Calculated properties

K3AcSb2O6 (P-3m1) by DFT-r2SCAN => volume per atom 20.8 Å³ per atom